Computed values

[r²SCAN] Mg at the Σ19 (331) symmetric tilt boundary about the [11̄0] axis in fcc Cu, site of lowest segregation energy, one solute atom per 1.11 nm²: shortest Mg-Cu distance from the solute = 2.58 Å, Bader charge of the Mg solute = 1.59 e, Voronoi volume of the Mg solute = 13.0 Å³